DFT results

crystal, space group, case, observed, method, remark, result
ScTeS, Cmcm, "temperature: 300, mass of: S, mass: 127.6", -, "Boltzmann equation in r2SCAN+rVV10, with S's mass set to 127.6", "without scattering by electrons; metallic, and in good metals electrons carry most of the heat; the lattice part leaves out scattering by electrons, so may be too high", "mean lattice thermal conductivity at 300 K by the Boltzmann equation in r2SCAN, with one element's mass changed 6.38 W/(m K); lattice thermal conductivity in its best direction at 300 K by the Boltzmann equation in r2SCAN, with one element's mass changed 8.80 W/(m K); lattice thermal conductivity in its worst direction at 300 K by the Boltzmann equation in r2SCAN, with one element's mass changed 2.35 W/(m K); ratio of the best direction's lattice thermal conductivity to the worst's at 300 K by the Boltzmann equation in r2SCAN, with one element's mass changed 3.75; mean lattice thermal conductivity with one isotope of each element at 300 K by the Boltzmann equation in r2SCAN, with one element's mass changed 6.50 W/(m K); lattice thermal conductivity along a at 300 K by the Boltzmann equation in r2SCAN, with one element's mass changed 8.01 W/(m K)"
Zn₂SnGeAs₄, #82, -, -, Boltzmann equation in r2SCAN, -, "share of the lattice thermal conductivity that is tunnelling between modes at 300 K by the Boltzmann equation in r2SCAN 0.76 %; ratio of the best direction's lattice thermal conductivity to the worst's at 300 K by the Boltzmann equation in r2SCAN 1.05; lattice thermal conductivity in its worst direction at 300 K by the Boltzmann equation in r2SCAN 15.52 W/(m K); mean width of the phonons, as a share of their frequency, at 300 K by the Boltzmann equation in r2SCAN 0.87 %; mean lattice thermal conductivity at 300 K by the Boltzmann equation in r2SCAN 15.76 W/(m K)"
KPd₅As₃ (potassium palladium arsenide), #63, -, -, r²SCAN, -, resistivity at 300 K 78.7 μΩ cm
3R-moly disulfide, -, -, -, HSE06+D3, -, magnetic moment 0.00 μB/atom
Hf₆CN₂, #162, -, -, "r2SCAN, from the optical spectrum", -, plasma energy of the free electrons 3.68 eV
Ag₆CrCl₁₂ (silver chromium chloride), #148, -, -, r2SCAN+rVV10, -, density 4.38 g/cm³; energy above competing phases 26 meV/atom; cohesive energy 2.82 eV/atom; states at Fermi level 0.38 per eV per atom
titanium(IV) oxide(B), #12, -, "TiO2 (phase not stated): refractive index = 2.6 (at 1060 nm, 298 K); TiO2 (rutile, P42/mnm): size of the birefringence = 0.287 (visible)", "r2SCANh, of the electrons alone, at long wavelengths", -, birefringence 0.063; refractive index 2.271
AsTeS₂, #1, -, -, r2SCAN+D4, -, bulk modulus 9 GPa